{"compound": "complex formation step Cu(CH2N5)(H2O) + CH2N5⁻ ⇄ Cu(CH2N5)2⁻ + H2O in aqueous medium", "system": "ligand, in any protonation state: 5-aminotetrazolate", "method": "ωB97M-V/C-PCM//B3LYP-D4 with no outer waters", "remark": "the same calculation in ωB97M-V/SMD missed its lab check", "log10 of the binding constant at 25 °C": 8.8}
{"compound": "reaction of [Fe(CN)(H2O)5]²⁺ with CN⁻ in water to give [Fe(CN)2(H2O)4]⁺ and H2O", "system": "ligand, in any protonation state: cyanide", "method": "LC-ωPBE-D3(BJ)/SMD//B3LYP-D4 with no outer waters", "remark": "the same calculation in ωB97M-V/SMD missed its lab check; the method's mean absolute error on like measurements is 8.8 log units", "log10 of the binding constant at 25 °C": 13.5}
{"compound": "reaction of [Mn(H2O)6]²⁺ with H3SiO4⁻ in water to give [Mn(H3SiO4)(H2O)5]⁺ and H2O", "system": "ligand, in any protonation state: silicate", "method": "ωB97M-V/SMD//B3LYP-D4 with 12 explicit outer waters", "remark": "this method missed its lab check; the method's mean absolute error on like measurements is 1.8 log units", "log10 of the binding constant at 25 °C": 2.1, "standard Gibbs energy of reaction at 25 °C [kJ/mol]": -12.0}
{"compound": "aqueous-phase complex formation equilibrium [Al(H2O)6]³⁺ + NO3⁻ ⇄ [Al(NO3)(H2O)5]²⁺ + H2O", "system": "ligand, in any protonation state: nitrate", "method": "ωB97M-V/C-PCM//B3LYP-D4 with no outer waters", "remark": "the same calculation in ωB97M-V/SMD missed its lab check", "log10 of the binding constant at 25 °C": 6.8}